First-principles data

* free-standing Hf$_{0.5}$Zr$_{0.5}$O$_2$ slab (parent phase: monoclinic P21/c, orientation: ($\bar{1}$11), cation layers: 5), clean slab, biaxial strain ε = -3%, Hf planes alternating with Zr planes: r2SCAN+rVV10 (remark: not checked against measurements) surface stress perpendicular to the 6.52 Å cell edge (tensile positive) 5.55 N/m, shear surface stress abs(f$_{12}$) (axis 1 along the 6.52 Å lattice vector) 0.98 N/m
* bimolecular gas-phase exchange SnCl$_2$ + Al(C$_2$H$_5$)$_3$ → Sn(C$_2$H$_5$)Cl + Al(C$_2$H$_5$)$_2$Cl: transition-state theory with Eckart tunneling on ωB97M-V//ωB97X-D3(BJ) (remark: not checked against measurements; in ωB97M-V at 300 °C it's limited by collisions, so only an upper bound; overstated, as the saddle lies below the reactants) log₁₀[k$_∞$(100 °C)/(cm³ molec⁻¹ s⁻¹)] -9.6, log₁₀[k$_∞$(200 °C)/(cm³ molec⁻¹ s⁻¹)] -9.6, log₁₀[k$_∞$(300 °C)/(cm³ molec⁻¹ s⁻¹)] -9.8, log₁₀[k$_∞$(400 °C)/(cm³ molec⁻¹ s⁻¹)] -10.4
* monoclinic zirconium oxide, N–Nb defect pair (NO–NbZr), charge -1, spin 1/2, on the O site with 4 Zr at a mean 2.21 Å, about C1 symmetry, nucleus: Nb with 6 O at 2.03 to 2.28 Å and 1 N at 2.04 Å, part of the defect and with the most spin: HSE06 (remark: transition-metal guests' couplings missed their lab check; much of the isotropic part may be the PAW potential's error; the PAW potential put a test molecule's isotropic part far off; the orbital term is left out, and may be large) A$_{iso}$(⁹³Nb) -260 MHz
* Ru (ruthenium metal) (Fm$\bar{3}$m, no. 225), stretched along [110], otherwise unconstrained: RPBE (remark: past the first instability in r2SCAN) true tensile stress at 5% strain 18.7 GPa, true tensile stress at 7.5% strain 25.6 GPa, true tensile stress at 10% strain 30.6 GPa, true tensile stress at 12.5% strain 33.9 GPa, true tensile stress at 15% strain 35.1 GPa, true tensile stress at 16.2% strain 35.0 GPa
* 1T-hafnium disulphide (P$\bar{3}$m1, no. 164), substitutional Be on the Hf site (BeHf), best-case growth conditions for incorporation, μ_Be = -2.32 eV and μ_Hf = -5.1 eV with the elemental standard states as zero: r2SCAN+rVV10 with HSE06 band edges (remark: not checked against measurements) formation energy E$_f$ of the defect with charge 0 for a Fermi level at the top of the valence band 2.66 eV, formation energy E$_f$ of the defect with charge -2 for a Fermi level at the top of the valence band 3.98 eV, E$_{form}$ (E$_F$ at midgap) 2.13 eV
* a-InGaZnO$_4$ (6.9 OH/nm²), band of the In-O stretch of OH bonded to Ga and In (mixed with the skeletal bend at OH bonded to Ga and In; skeletal bend at Mo bonded to Cl and four O; one mode per cell) at the reacting site before the step O-H* + O-MoO2Cl* → (O)2MoO2* + HCl (earlier: MoO2Cl2 binds at O-H and loses Cl as HCl), 1.2 nm² supercell: PBEsol (remark: such values missed their lab check in r2SCAN+rVV10; one small patch, and a learned potential made the glass; less sure, as it couples to atoms that were held) wave number (harmonic) 404 1/cm
* B(NH$_2$)$_2$(NHB(NH$_2$)$_2$) + H$_2$O → B(NH$_2$)$_3$ + B(OH)(NH$_2$)$_2$ (in water), 1 M in pure H2O, no dissociation, no explicit solvent waters: DLPNO-CCSD(T)/CBS//B3LYP-D4 plus ωB97M-V/SMD solvation (remark: checked against only a few measurements) Gibbs free energy of reaction at 25 °C -43.5 kJ/mol
* CHC adsorbed on Rh(111) precovered with 4.0 C per nm², 1.01 nm² cell: r2SCAN+rVV10//rev-vdW-DF2 (remark: the same calculation in rev-vdW-DF2 missed its lab check on clean surfaces; the slab's lower magnetic state isn't used) formation energy relative to CH$_4$(g) and H$_2$(g) 3.15 eV, ΔE$_{ads}$ relative to the clean surface (positive = weaker adsorption) 0.58 eV
* cubic gallium(III) arsenide, Cu–Li defect pair (Cu$_\text{Ga}$–Li$_\text{i}$), charge -1, C3v symmetry, local vibrational mode: the highest of 2, mainly a stretch of Cu-Li: RPBE at r2SCAN's lattice harmonic vibrational frequency (64-site supercell, single k-point) 378 1/cm
* the reaction SiH3Cl* → SiH2Cl* + H* on Si-terminated CoSi2(111) precovered with 1.8 PF3 per nm², 1.12 nm² cell: rev-vdW-DF2 (remark: this method missed its lab check on clean surfaces' barriers; any barrier to entering the layer is left out; the saddle is mainly another motion than the bond's breaking; DFT didn't follow the whole path) E$_{TS}$ − E(gas-phase reactant) 0.23 eV
* diamond cubic elemental silicon (Fd$\bar{3}$m, no. 227), Pt–F defect pair (Pt$_\text{Si}$–F$_\text{i}$), minimum-energy configuration at every charge state: HSE06 change in defect formation energy at -1.5% volumetric strain under hydrostatic deformation, charge state +1, Fermi level at the VBM 65 meV, change in defect formation energy at +1.5% volumetric strain under hydrostatic deformation, charge state +1, Fermi level at the VBM -66 meV, change in defect formation energy at -2% biaxial strain in the (001) plane, most favorable orientation, charge state +1, Fermi level at the VBM 154 meV, change in defect formation energy at +2% biaxial strain in the (001) plane, most favorable orientation, charge state +1, Fermi level at the VBM 17 meV, formation energy at -1% strain under [110] uniaxial stress relative to the unstrained crystal, charge state +1, energetically most favourable orientation, Fermi level at the valence band maximum 37 meV, formation energy at +1% strain under [110] uniaxial stress relative to the unstrained crystal, charge state +1, energetically most favourable orientation, Fermi level at the valence band maximum -50 meV
* gaseous TeH(NEtMe), name: (ethylmethylamido)hydridotellurium: binary-encounter-Bethe (BEB) theory on G0W0 levels//ωB97X-D3(BJ) (remark: not checked against measurements) Maxwellian EII rate coefficient at kT_e = 2 eV 9.5e-16 m³/s, Maxwellian EII rate coefficient at kT_e = 3 eV 5.9e-15 m³/s, Maxwellian EII rate coefficient at kT_e = 5 eV 3.1e-14 m³/s, Maxwellian EII rate coefficient at kT_e = 10 eV 1.4e-13 m³/s
* inward O transport at the ε-TaN(10$\bar{1}$1) surface terminated by N, θ_O = 4.8 nm⁻² (4 atoms/cell), least-bound atom, IS: lowest subsurface minimum at depth ≤ 2.15 Å, FS: lowest minimum at depth 2.15–4.3 Å, rest of the adlayer still adsorbed: rev-vdW-DF2 (remark: not checked against measurements; metastable, as a structure with another adatom moved lies lower; the saddle leads to a state with a displaced host atom) overall activation energy (no ZPE) 2.77 eV, change in the energy barrier on including zero-point energy -0.04 eV, frequency factor at 300 °C 9.5e+12 s⁻¹
* amorphous indium zinc oxide with an atomic In:Zn ratio of 1:1, O atom (neighbours Zn at 1.93 Å (which has 3 O), Zn at 1.93 Å (4 O), Zn at 1.99 Å (4 O), Zn at 2.17 Å (4 O); 3.57 Å from the defect) at an O vacancy holding one H (charge 0; as H on metal; the missing O was bonded to 1 In and 2 Zn; nearest metals Zn at 1.6 Å, In at 2.1 Å, Zn at 2.3 Å, In at 2.9 Å and Zn at 3.4 Å): r2SCAN (remark: not checked against measurements; a learned potential made the glass; this form is never the stable one in HSE06) ¹⁷O isotropic hyperfine coupling constant -38.3 MHz, ¹⁷O HFC tensor principal value of least magnitude -23.8 MHz, ¹⁷O hyperfine tensor eigenvalue of second-largest magnitude -23.8 MHz, principal ¹⁷O HFCC (largest in magnitude) -67.2 MHz
* amorphous oxide with a metal composition of In:Ga:Zn = 1:4:1, Zn atom (bonded to 5 O; 3.02 Å from the defect) at an O vacancy holding one H (charge +1; as H on metal; the missing O was bonded to 2 Ga; nearest metals Ga at 1.8 Å, Ga at 2.4 Å, Zn at 2.7 Å, Ga at 2.9 Å and Zn at 3.0 Å): r2SCAN (remark: such values missed their lab check; a learned potential made the glass; the sign means little, as η is near 1) QCC C_Q for Zn-67 -12.2 MHz, η (EFG) 0.98
* OH-terminated bixbyite Y$_2$O$_3$(111) with a bridging OH density of 3.1 nm⁻², O atom (in CHO2; bonded to C, and to Y of the surface) of reacted HCOOH (split into CHO2 (on Y) and H (on O)), θ = 0.52 nm⁻²: r2SCAN+rVV10 (remark: other products may be lower) bonded O–C distance 1.25 angstrom, r(O_ads–Y_surf) 2.40 angstrom, height z (z = 0 at the top heavy atom of the adsorbate-free surface) 0.8 angstrom